DFT results

HSE06 gives ordered Mg0.5Cd0.5S [#115] a calculated energy band gap of 3.00 eV.
WC predicts that a neutral vacancy on the yttrium sublattice in Au2MgY [#123] (calculated in a cell of 32 atoms) has a mean density of states in a window of roughly ±0.4 eV centred on EF of 0.492 states/eV per atom.
PBEsol predicts that a neutral Pt vacancy (site 2 of 3) in Y2Pt4CuGe3 [P-4m2] (30-atom cell, from the pure elements) has an energy of formation of 1.10 eV.
rMGGAC predicts that vanadium dioxide(R) (remark: doubtful: the run may have ended in a false, metastable or unconverged electronic or spin state) has a mean density of states in a window of roughly ±0.4 eV centred on EF of 0.511 states/eV per atom, a spin polarization P close to the Fermi level of 99.92 % and a maximum spin magnetic moment on a single atom of 1.089 μB.
HSE06 gives a lead-on-vanadium substitution in hafnium pyrovanadate [#205] (site fraction 1/8) a calculated width of the largest electronic gap close to EF of 3.695 eV, a calculated E_gap (HOMO-LUMO) of 0.000 eV, a total magnetic moment per cell of 1 μB and a maximum spin magnetic moment on a single atom of 0.153 μB.
HSE06 predicts that a sulfur-on-bromine substitution in AlBrH6O4 [#15] (site fraction 1/4) has a calculated width of the largest electronic gap close to EF of 3.038 eV, a calculated E_gap (HOMO-LUMO) of 2.162 eV, a total magnetic moment per cell of 1 μB and a maximum spin magnetic moment on a single atom of 0.607 μB.
PBEsol gives a nickel-on-manganese substitution (site 2 of 2) in GaGeMn6 [#187] (site fraction 1/18) (remark: doubtful: the cells may be in different spin or electronic states, so their differences needn't come from the stated change) a substitutional energy of -0.69 eV.
HSE06 gives a neutral Pb vacancy (site 1 of 2) in Pb2TiSnO6 [R3] (30-atom cell) (remark: doubtful: it relaxed to a cell whose proportions differ from the given one's by over 8%) a calculated width of the largest electronic gap close to EF of 3.297 eV and a calculated E_gap (HOMO-LUMO) of 3.297 eV.